First-principles data

Formula	Case	Functional	Remark	Result
bare Mo(110) surface	reaction MoF6 → MoF6* (between the inhibitors) at a full inhibitor layer of trimethoxy(propyl)silane (bound by Si(nPr)(OMe)3 → SiC5H13O2* + CH2O* + ½ H2; 2.0 per nm²), 1.54 nm² supercell, gas pressure 10 Pa	transition-state theory on optB88-vdW//r²SCAN+rVV10	not checked against measurements; from a constrained structure, not a true saddle; other bonds change too; the adsorbed precursor is ionized, so this holds only at about one per cell; the top may be a constrained point on the way into the layer; with estimated vibrations	log10(r_net / s⁻¹) per site at 250 °C, competing reactions neglected 4.2; log10(r_net / s⁻¹) per site at 400 °C, competing reactions neglected 4.1; log10(r_net / s⁻¹) per site at 550 °C, competing reactions neglected 4.1
bare WC(0001), W-terminated	reaction Ru(tmm)(CO)3 → C7H5O3Ru* + H* (by C-H scission; Ru(tmm)(CO)3 = tricarbonyl(trimethylenemethane)ruthenium), 0.88 nm² supercell, gas pressure 10 Pa	transition-state theory on optB88-vdW//r²SCAN+rVV10	r2SCAN+rVV10 missed its lab check on sticking probabilities; the adsorbed molecule has a nearly broken bond; with estimated vibrations	log10(r_net / s⁻¹) per site at 150 °C, competing reactions neglected 4.2; log10(r_net / s⁻¹) per site at 250 °C, competing reactions neglected 4.2; log10(r_net / s⁻¹) per site at 350 °C, competing reactions neglected 4.1; log10(r_net / s⁻¹) per site at 450 °C, competing reactions neglected 4.1
bare TiN(100) slab	reaction [C4H7O]* + MoO2Cl2 → Cl* + [C4H7O]MoO2Cl* at a full inhibitor layer of butanal (bound by butanal → C4H7O* + ½ H2; 5.6 per nm²), 1.78 nm² supercell, gas pressure 10 Pa	transition-state theory on rev-vdW-DF2//r²SCAN+rVV10	not checked against measurements; from a constrained structure, not a true saddle; its electronic state is in doubt; the top may be a constrained point on the way into the layer; with estimated vibrations	log10(r_net / s⁻¹) per site at 250 °C, competing reactions neglected -8.9
amorphous HfO2 with 6.7 OH per nm²	reaction O-H* + MoCl5 → O-MoCl4* + HCl at a full inhibitor layer of bis(dimethylamino)dimethylsilane (bound by SiMe2(NMe2)2 + H* → SiC4H12N* + C2H7N; 1.7 per nm²), less one molecule per cell,, 1.19 nm² cell, gas at 10 Pa	transition-state theory on optB88-vdW//r²SCAN+rVV10	not checked against measurements; an unconfirmed saddle; its electronic state is in doubt; one patch of a glass that a learned potential made; with estimated vibrations	log10(r_net / s⁻¹) per site at 250 °C, competing reactions neglected 4.1; log10(r_net / s⁻¹) per site at 400 °C, competing reactions neglected 4.1; log10(r_net / s⁻¹) per site at 550 °C, competing reactions neglected 4.0
(0001) facet of hexagonal La2O3 bearing 10.0 hydroxyl (OH) groups per square nanometer	reaction O-H* + MoCl5 → O-MoCl4* + HCl at a full inhibitor layer of butanethiol (bound by BuSH + OH* → C4H9S* + H2O; 5.8 per nm²), 1.20 nm² supercell, gas pressure 10 Pa	transition-state theory on r²SCAN+rVV10	not checked against measurements; from a constrained structure, not a true saddle; the final products' energy is unknown; the slab has a lower form; the surface has many forms, and lower ones may exist; with estimated vibrations	log10(r_net / s⁻¹) per site at 250 °C, competing reactions neglected -40.6; log10(r_net / s⁻¹) per site at 400 °C, competing reactions neglected -31.9; log10(r_net / s⁻¹) per site at 550 °C, competing reactions neglected -26.4
bare Cu(111)	reaction Ru(tmm)(CO)3 → C7H5O3Ru* + H* (by C-H scission; Ru(tmm)(CO)3 = tricarbonyl(trimethylenemethane)ruthenium), 0.88 nm² cell, gas at 10 Pa	transition-state theory on r²SCAN+rVV10	this method missed its lab check on sticking probabilities; a lower, reacted state exists; assumes that the H is carried off	log10(r_net / s⁻¹) per site at 150 °C, competing reactions neglected 1.8; log10(r_net / s⁻¹) per site at 250 °C, competing reactions neglected 1.4; log10(r_net / s⁻¹) per site at 350 °C, competing reactions neglected 1.1; log10(r_net / s⁻¹) per site at 450 °C, competing reactions neglected 0.9
uncovered cubic TaN(100) in a distorted form	reaction [C2H5O]* + HfCl4 → Cl* + [C2H5O]HfCl3 at a full inhibitor layer of ethanol (bound by EtOH → C2H5O* + ½ H2; 7.8 per nm²), less one molecule per cell,, 1.54 nm² supercell, gas pressure 10 Pa	transition-state theory on optB88-vdW//r²SCAN+rVV10	not checked against measurements; a higher saddle may lie on the way; an unconfirmed saddle; in the adsorbed product the ligand only bridges to the surface; its electronic state is in doubt; the ideal slab's distortion is peculiar to this cell; with estimated vibrations	log10(r_net / s⁻¹) per site at 150 °C, competing reactions neglected -27.0; log10(r_net / s⁻¹) per site at 250 °C, competing reactions neglected -22.0; log10(r_net / s⁻¹) per site at 350 °C, competing reactions neglected -18.6
a-Si3N4 with 4.3 NH2/nm² and 4.3 NH/nm²	reaction N-H* + Ru(tmm)(CO)3 → N-Ru(CO)3(tmm·H)* (Ru(tmm)(CO)3 = tricarbonyl(trimethylenemethane)ruthenium) at a full inhibitor layer of pinacolborane (bound by HBpin + H* → BC6H12O2* + H2; 1.7 per nm²), less one molecule per cell,, 1.16 nm² supercell, gas pressure 10 Pa	transition-state theory on ωB97M-V//r²SCAN+rVV10	not checked against measurements; its edge-sharing tetrahedra may be unusually reactive; one patch of a glass that a learned potential made; the product can fall back, so it assumes a further step that takes 1 s; the slab has a lower form; with estimated vibrations	log10(r_net / s⁻¹) per site at 150 °C, competing reactions neglected -10.9; log10(r_net / s⁻¹) per site at 250 °C, competing reactions neglected -11.4; log10(r_net / s⁻¹) per site at 350 °C, competing reactions neglected -11.8
bare Ru(0001) surface	reaction C3H8N* + H2O → NMe3 + OH* at a full inhibitor layer of trimethylamine (bound by NMe3 → C3H8N* + ½ H2; 3.2 per nm²), 1.57 nm² supercell, gas pressure 10 Pa	transition-state theory on rev-vdW-DF2//r²SCAN+rVV10	r2SCAN+rVV10 missed its lab check on layers' densities and losses; includes a rearrangement of the surface; the loss may only thin the layer	log10(r_net / s⁻¹) per site at 150 °C, competing reactions neglected -4.1; log10(r_net / s⁻¹) per site at 250 °C, competing reactions neglected -3.1; log10(r_net / s⁻¹) per site at 350 °C, competing reactions neglected -2.3; log10(r_net / s⁻¹) per site at 450 °C, competing reactions neglected -1.8
amorphous Al2O3 with 7.2 OH/nm²	reaction O-H* + SiMe2Cl2 → O-SiMe2Cl* + HCl (SiMe2Cl2 = dichlorodimethylsilane), 1.11 nm² supercell, gas pressure 10 Pa	transition-state theory on HSE06-D3(BJ)//r²SCAN+rVV10	r2SCAN+rVV10 missed its lab check on sticking probabilities; a lower path may exist; an adduct forms first, over the path's highest saddle; one patch of a glass that a learned potential made; the adsorbed product is no minimum; the slab has a lower form	log10(r_net / s⁻¹) per site at 150 °C, competing reactions neglected 1.7; log10(r_net / s⁻¹) per site at 250 °C, competing reactions neglected 1.2; log10(r_net / s⁻¹) per site at 350 °C, competing reactions neglected 0.8; log10(r_net / s⁻¹) per site at 450 °C, competing reactions neglected 0.6
amorphous SiO2 at 4.1 OH·nm⁻² bearing the O-Mo(PhEt)(PhEt·H)* species left when Mo(PhEt)2 reacts with O-H* and the H goes onto one ethylbenzene ring	reaction Mo(PhEt)(PhEt·H)* + H2 → MoH(PhEt)(PhEt·H)* + H* (with that H on an atom that held the fragment, and then MoC16H22 leaves to the gas), 1.45 nm² supercell, gas pressure 10 Pa	transition-state theory on ωB97M-V//r²SCAN+rVV10	not checked against measurements; a lower path may exist; an approximate top, which may be no true saddle; an upper limit; one patch of a glass that a learned potential made; the precursor's own reaction is doubtful; the saddle covers only part of the step; the slab has a lower form	log10(r_net / s⁻¹) per site at 150 °C, competing reactions neglected -8.5; log10(r_net / s⁻¹) per site at 250 °C, competing reactions neglected -6.2; log10(r_net / s⁻¹) per site at 350 °C, competing reactions neglected -4.7; log10(r_net / s⁻¹) per site at 450 °C, competing reactions neglected -3.6
bare W(110) surface	reaction Ta(NtBu)(NMe2)3 → Ta(NtBu)(NMe2)2* + NMe2* (Ta(NtBu)(NMe2)3 = (tert-butylimido)tris(dimethylamido)tantalum) at a full inhibitor layer of butanethiol (bound by BuSH → C4H9S* + ½ H2; 6.1 per nm²), less one molecule per cell,, 1.48 nm² supercell, gas pressure 10 Pa	transition-state theory on rev-vdW-DF2//r²SCAN+rVV10	not checked against measurements; from a constrained structure, not a true saddle; the final products' energy is unknown; the reference layer relaxed to a lower form; with estimated vibrations	log10(r_net / s⁻¹) per site at 150 °C, competing reactions neglected -74.7; log10(r_net / s⁻¹) per site at 250 °C, competing reactions neglected -61.7; log10(r_net / s⁻¹) per site at 350 °C, competing reactions neglected -52.9